Calculated properties

* BeZnSn2As4 (I-42m): DFT (r2SCAN) rate of change of the band gap with pressure 34.8 meV/GPa, computed volume deformation potential of the band gap aV -2.29 eV, computed rate of change of the minimum vertical gap with the natural logarithm of volume -4.14 eV, B 65.9 GPa
* Na3LaY2Se6 (#12): r2SCAN+rVV10 rate of change of the band gap with pressure -48.7 meV/GPa, computed volume deformation potential of the band gap aV 1.99 eV, computed rate of change of the minimum vertical gap with the natural logarithm of volume 1.97 eV, B 40.7 GPa
* Al2CrO5 (#15): r2SCAN+U rate of change of the band gap with pressure 0.3 meV/GPa, computed volume deformation potential of the band gap aV -0.06 eV, computed rate of change of the minimum vertical gap with the natural logarithm of volume -0.30 eV, d ln μ/d ln V of the magnetic moment μ 0.57, B 230 GPa
* Dion–Jacobson layered perovskite CsBa2Nb3O10: DFT (r2SCAN) rate of change of the band gap with pressure -20.6 meV/GPa, computed volume deformation potential of the band gap aV 1.70 eV, computed rate of change of the minimum vertical gap with the natural logarithm of volume 1.56 eV, B 82.6 GPa
* ZnTi2(PO4)3 (#167): r2SCAN+U rate of change of the band gap with pressure 0.1 meV/GPa, computed volume deformation potential of the band gap aV -0.01 eV, computed rate of change of the minimum vertical gap with the natural logarithm of volume -0.01 eV, d ln μ/d ln V of the magnetic moment μ 0.47, B 143 GPa
* SrCo(SeO4)2 (#148): r2SCAN+U rate of change of the band gap with pressure 4.6 meV/GPa, computed volume deformation potential of the band gap aV -0.27 eV, computed rate of change of the minimum vertical gap with the natural logarithm of volume 0.26 eV, d ln μ/d ln V of the magnetic moment μ -0.01, B 58.3 GPa
* BaGe4O9 (#150): DFT (r2SCAN) rate of change of the band gap with pressure 64.1 meV/GPa, computed volume deformation potential of the band gap aV -6.34 eV, computed rate of change of the minimum vertical gap with the natural logarithm of volume -6.34 eV, B 98.9 GPa
* Mg3CdTe4 (P-43m): r2SCAN+rVV10 rate of change of the band gap with pressure 83.6 meV/GPa, computed volume deformation potential of the band gap aV -3.31 eV, computed rate of change of the minimum vertical gap with the natural logarithm of volume -3.31 eV, B 39.6 GPa
* K4Hf5O12 (P-3m1): DFT (r2SCAN) rate of change of the band gap with pressure -7.7 meV/GPa, computed volume deformation potential of the band gap aV 1.13 eV, computed rate of change of the minimum vertical gap with the natural logarithm of volume 1.13 eV, B 147 GPa
* BaSnF6 (Fm-3m): DFT (r2SCAN) rate of change of the band gap with pressure 96.8 meV/GPa, computed volume deformation potential of the band gap aV -4.19 eV, computed rate of change of the minimum vertical gap with the natural logarithm of volume -4.19 eV, B 43.3 GPa
* CsFeF3 (C2/c): r2SCAN+U rate of change of the band gap with pressure -11.7 meV/GPa, computed volume deformation potential of the band gap aV 0.67 eV, computed rate of change of the minimum vertical gap with the natural logarithm of volume 0.55 eV, d ln μ/d ln V of the magnetic moment μ 0.04, B 57.0 GPa
* Nb2Co2InSb (#122): DFT (r2SCAN) rate of change of the band gap with pressure 3.2 meV/GPa, computed volume deformation potential of the band gap aV -0.53 eV, computed rate of change of the minimum vertical gap with the natural logarithm of volume -0.53 eV, B 167 GPa
* Y3Ga5HfO14 (#150): DFT (r2SCAN) rate of change of the band gap with pressure 33.6 meV/GPa, computed volume deformation potential of the band gap aV -4.89 eV, computed rate of change of the minimum vertical gap with the natural logarithm of volume -4.92 eV, B 145 GPa
* HfWO4 (#65): r2SCAN+U rate of change of the band gap with pressure -10.0 meV/GPa, computed volume deformation potential of the band gap aV 2.41 eV, computed rate of change of the minimum vertical gap with the natural logarithm of volume 1.91 eV, d ln μ/d ln V of the magnetic moment μ 0.25, B 242 GPa
* Cs5SiAs3 (#62): r2SCAN+rVV10 rate of change of the band gap with pressure 23.3 meV/GPa, computed volume deformation potential of the band gap aV -0.41 eV, B 17.5 GPa
* CaY2O4 (#63): DFT (r2SCAN) rate of change of the band gap with pressure -14.2 meV/GPa, computed volume deformation potential of the band gap aV 1.83 eV, computed rate of change of the minimum vertical gap with the natural logarithm of volume 1.74 eV, B 129 GPa
* C2H6MgO6 (#61): r2SCAN+rVV10 rate of change of the band gap with pressure -29.7 meV/GPa, computed volume deformation potential of the band gap aV 1.10 eV, computed rate of change of the minimum vertical gap with the natural logarithm of volume 1.10 eV, B 37.0 GPa
* spinel CdIn2Se4: r2SCAN+rVV10 rate of change of the band gap with pressure 83.2 meV/GPa, computed volume deformation potential of the band gap aV -5.28 eV, computed rate of change of the minimum vertical gap with the natural logarithm of volume -5.87 eV, B 63.5 GPa
* Ba3NiRuSbO9 (#164): r2SCAN+U rate of change of the band gap with pressure -7.4 meV/GPa, computed volume deformation potential of the band gap aV 0.89 eV, computed rate of change of the minimum vertical gap with the natural logarithm of volume 1.21 eV, d ln μ/d ln V of the magnetic moment μ 0.09, B 120 GPa
* CaCuMg14O16 (#123): DFT (r2SCAN) rate of change of the band gap with pressure -4.8 meV/GPa, computed volume deformation potential of the band gap aV 0.77 eV, B 161 GPa
* C6H5BKN3 (#2): r2SCAN+rVV10 rate of change of the band gap with pressure -139 meV/GPa, computed volume deformation potential of the band gap aV 1.31 eV, computed rate of change of the minimum vertical gap with the natural logarithm of volume 1.28 eV, B 9.4 GPa
* NaEuMo2O8 (#82): DFT (r2SCAN) rate of change of the band gap with pressure 45.9 meV/GPa, computed volume deformation potential of the band gap aV -3.55 eV, computed rate of change of the minimum vertical gap with the natural logarithm of volume -3.55 eV, d ln μ/d ln V of the magnetic moment μ 0.14, B 77.3 GPa
* BaAg2SnTe3Se (P1): r2SCAN+rVV10 rate of change of the band gap with pressure -90.5 meV/GPa, computed volume deformation potential of the band gap aV 2.60 eV, computed rate of change of the minimum vertical gap with the natural logarithm of volume 2.60 eV, B 28.7 GPa
* Rb2CoF6 (Fm-3m): r2SCAN+U rate of change of the band gap with pressure -23.7 meV/GPa, computed volume deformation potential of the band gap aV 0.52 eV, computed rate of change of the minimum vertical gap with the natural logarithm of volume 0.46 eV, d ln μ/d ln V of the magnetic moment μ 0.09, B 21.9 GPa
* FeAs2 (#58): DFT (r2SCAN) rate of change of the band gap with pressure 5.1 meV/GPa, computed volume deformation potential of the band gap aV -0.75 eV, computed rate of change of the minimum vertical gap with the natural logarithm of volume -1.26 eV, B 149 GPa
* PbCoHBP2O9 (P-1): r2SCAN+U rate of change of the band gap with pressure -7.1 meV/GPa, computed volume deformation potential of the band gap aV 0.49 eV, computed rate of change of the minimum vertical gap with the natural logarithm of volume 0.49 eV, d ln μ/d ln V of the magnetic moment μ 0.01, B 68.9 GPa
* Ruddlesden-Popper Sr2HfO4: DFT (r2SCAN) rate of change of the band gap with pressure 10.6 meV/GPa, computed volume deformation potential of the band gap aV -1.41 eV, computed rate of change of the minimum vertical gap with the natural logarithm of volume -0.09 eV, B 133 GPa
* Zr2MoO4(PO4)2 (#60): DFT (r2SCAN) rate of change of the band gap with pressure 34.2 meV/GPa, computed volume deformation potential of the band gap aV -2.18 eV, computed rate of change of the minimum vertical gap with the natural logarithm of volume -2.04 eV, B 63.7 GPa
* CdZn4Te4S (#44): r2SCAN+rVV10 rate of change of the band gap with pressure 71.6 meV/GPa, computed volume deformation potential of the band gap aV -3.88 eV, computed rate of change of the minimum vertical gap with the natural logarithm of volume -3.88 eV, B 54.2 GPa
* Zn(O2)F2 (#13): r2SCAN+rVV10 rate of change of the band gap with pressure -27.7 meV/GPa, computed volume deformation potential of the band gap aV 0.56 eV, computed rate of change of the minimum vertical gap with the natural logarithm of volume 0.51 eV, d ln μ/d ln V of the magnetic moment μ 0.01, B 20.0 GPa
* BaAgBSe3 (#12): r2SCAN+rVV10 rate of change of the band gap with pressure -66.1 meV/GPa, computed volume deformation potential of the band gap aV 2.20 eV, computed rate of change of the minimum vertical gap with the natural logarithm of volume 1.90 eV, B 33.2 GPa
* Sr3Al2ZrO8 (#164): DFT (r2SCAN) rate of change of the band gap with pressure 28.7 meV/GPa, computed volume deformation potential of the band gap aV -3.27 eV, computed rate of change of the minimum vertical gap with the natural logarithm of volume -3.01 eV, B 114 GPa